| Crystal | Space group | Functional | G [GPa] | Young's modulus (Y) [GPa] |
|---|---|---|---|---|
| Sc5Sb2Te2 | Cmce | r2SCAN+rVV10 | 38 | 98 |
| MgBeAl2Si2N6 | P1 | r2SCAN | 132 | 326 |
| La4Be61Si6 | P321 | r2SCAN | 111 | 249 |
| Na2ZnTiO4 | Pc | r2SCAN | 27 | 72 |
| GeAs | R-3 | r2SCAN | 16 | 38 |
| Li3Al5Te8 | P1 | r2SCAN+rVV10 | 14 | 37 |
| Ca2MgV4Si8O22F2 | C2/m | r2SCAN+U | 54 | 132 |
| ordered NiIn0.5Ga0.5 | P6_3/mmc | r2SCAN | 70 | 179 |
| MgHfAs2 | Pnnm | r2SCAN | 60 | 148 |
| Ra2PdHO2 | Immm | r2SCAN+rVV10 | 38 | 99 |
| BaSr2AgCdS3F3 | P-4m2 | r2SCAN | 30 | 76 |
| Ba2AgIn3 | Cm | r2SCAN | 17 | 45 |
| NaSi | C2/c | r2SCAN+rVV10 | 13 | 32 |
| TlBiO2 | C2/c | r2SCAN | 12 | 29 |
| Li2PaI6 | P-31c | r2SCAN+rVV10 | 10 | 24 |
| schafarzikite-type MgSb2O4 | - | r2SCAN | 24 | 64 |
| ScInSnS3 | P2_1/m | r2SCAN+rVV10 | 16 | 41 |
| CeSi2 | I4_1/amd | r2SCAN | 38 | 98 |
| K3Zn4InF12 | Im-3m | r2SCAN+rVV10 | 39 | 102 |
| Cs3Sc8Th3S16 | R-3m | PBEsol | 34 | 85 |
| Ni2Ir3Zn3 | Cmmm | r2SCAN | 69 | 188 |
| Sc6Hf4C8Sb | P2/m | r2SCAN | 70 | 177 |
| La2ReO4Cl2 | Cmmm | r2SCAN+rVV10 | 24 | 66 |
| CsNb16Si4Te16 | I4/m | r2SCAN+rVV10 | 14 | 36 |
| C15 CaPt2 | - | r2SCAN | 64 | 169 |
| Mo4Cr4Tc4Si23 | P1 | r2SCAN | 162 | 391 |
| Ag4CuAl2F12 | P-1 | r2SCAN+rVV10 | 21 | 58 |
| TlLa6Hf10Se6S20 | C2/m | r2SCAN | 19 | 48 |
| Sc6B8NF | R3m | r2SCAN | 130 | 307 |
| KHf2S4 | P2_1/m | r2SCAN | 23 | 59 |
| ScRh3Ge2 | P6mm | r2SCAN | 86 | 218 |
| Sn2Nb2O7 | P-1 | r2SCAN+rVV10 | 46 | 114 |